Relaxed structures from a DFT study of PF adsorbed on Al/Ru-terminated RuAl(110)

They can include metastable forms and reference structures, such as a clean host or a free molecule. Learned potentials proposed many of the starting structures, and made any amorphous part.

A slab (Al32FPRu32), relaxed in rev-vdW-DF2 with the first 32 atoms held:
66
Lattice="10.3674 0 0 -3.4558 9.7744 0 0 0 22.5" pbc="T T F"
Ru 0.864 1.222 6
Al 3.456 1.222 6
Ru 6.048 1.222 6
Al 8.639 1.222 6
Al 0 3.665 6
Ru 2.592 3.665 6
Al 5.184 3.665 6
Ru 7.776 3.665 6
Ru -0.864 6.109 6
Al 1.728 6.109 6
Ru 4.32 6.109 6
Al 6.912 6.109 6
Al -1.728 8.553 6
Ru 0.864 8.553 6
Al 3.456 8.553 6
Ru 6.048 8.553 6
Al 0 0 8.116
Ru 2.592 0 8.116
Al 5.184 0 8.116
Ru 7.776 0 8.116
Ru -0.864 2.444 8.116
Al 1.728 2.444 8.116
Ru 4.32 2.444 8.116
Al 6.912 2.444 8.116
Al -1.728 4.887 8.116
Ru 0.864 4.887 8.116
Al 3.456 4.887 8.116
Ru 6.048 4.887 8.116
Ru -2.592 7.331 8.116
Al 0 7.331 8.116
Ru 2.592 7.331 8.116
Al 5.184 7.331 8.116
Ru 0.862 1.222 10.21
Al 3.446 1.206 10.184
Ru 6.04 1.226 10.218
Al 8.643 1.219 10.211
Al -0.002 3.665 10.213
Ru 2.598 3.663 10.22
Ru 7.769 3.672 10.218
Ru -0.864 6.108 10.21
Al 1.722 6.113 10.204
Ru 4.324 6.104 10.219
Al 6.923 6.124 10.185
Al -1.729 8.553 10.221
Ru 0.864 8.553 10.21
Al 3.456 8.555 10.213
Ru 6.047 8.555 10.21
Al 5.184 3.665 10.255
Ru 2.603 0.035 12.301
Ru -0.843 2.427 12.306
Al 6.96 2.41 12.284
Al 1.722 2.465 12.347
Ru 0.857 4.906 12.296
Al 3.427 4.907 12.302
Ru 2.572 7.332 12.296
Al 5.161 7.329 12.347
Ru 7.747 7.308 12.302
Al -0.034 7.355 12.337
Al -3.432 9.758 12.345
Ru 4.342 9.76 12.305
Ru 4.325 2.406 12.404
Al -1.71 4.877 12.353
Ru 6.084 4.895 12.404
Al 1.744 9.76 12.353
P 5.228 3.635 14.016
F 6.077 3.03 15.277

A slab (Al32FPRu32), relaxed in rev-vdW-DF2 with the first 32 atoms held:
66
Lattice="10.3674 0 0 -3.4558 9.7744 0 0 0 22.5" pbc="T T F"
Ru 0.864 1.222 6
Al 3.456 1.222 6
Ru 6.048 1.222 6
Al 8.639 1.222 6
Al 0 3.665 6
Ru 2.592 3.665 6
Al 5.184 3.665 6
Ru 7.776 3.665 6
Ru -0.864 6.109 6
Al 1.728 6.109 6
Ru 4.32 6.109 6
Al 6.912 6.109 6
Al -1.728 8.553 6
Ru 0.864 8.553 6
Al 3.456 8.553 6
Ru 6.048 8.553 6
Al 0 0 8.116
Ru 2.592 0 8.116
Al 5.184 0 8.116
Ru 7.776 0 8.116
Ru -0.864 2.444 8.116
Al 1.728 2.444 8.116
Ru 4.32 2.444 8.116
Al 6.912 2.444 8.116
Al -1.728 4.887 8.116
Ru 0.864 4.887 8.116
Al 3.456 4.887 8.116
Ru 6.048 4.887 8.116
Ru -2.592 7.331 8.116
Al 0 7.331 8.116
Ru 2.592 7.331 8.116
Al 5.184 7.331 8.116
Ru 0.872 1.217 10.218
Al 3.466 1.238 10.184
Ru 6.05 1.221 10.21
Al 8.636 1.225 10.211
Al 0 3.663 10.213
Ru 2.592 3.665 10.209
Al 5.185 3.664 10.221
Ru 7.776 3.664 10.21
Ru -0.868 6.114 10.22
Al 1.734 6.105 10.205
Ru 4.32 6.109 10.209
Al 6.9 6.094 10.185
Ru 6.055 8.547 10.218
Ru 0.858 8.555 10.22
Al 3.458 8.553 10.213
Al -1.728 8.553 10.255
Ru 7.754 0.015 12.305
Al 10.319 0.035 12.287
Ru 4.309 2.409 12.302
Al 6.89 2.458 12.345
Ru 9.482 2.459 12.305
Al -1.706 4.89 12.347
Ru 0.884 4.886 12.296
Al 3.489 4.864 12.337
Ru 6.076 4.908 12.302
Al 0.03 7.31 12.303
Ru 2.6 7.312 12.296
Al 1.734 9.753 12.347
Ru 2.588 0.036 12.403
Al 1.714 2.457 12.352
Al 5.167 7.339 12.352
Ru 7.74 7.323 12.403
P -1.771 8.583 14.013
F -2.603 9.174 15.291
